Calculated properties

With the study of adsorption in HSE06 (starting from r2SCAN+rVV10's structures), we obtain for a (010) slab of indium niobate [P2/c, monoclinic] an E_ads of CO (HSE06) of -0.26 eV.

Calculations on a (001) slab of AuSn5Se4 [I4/m, tetragonal] (slab: large) with the study of adsorption in HSE06 (starting from r2SCAN+rVV10's structures) yield an E_ads of CO (HSE06) of -0.01 eV.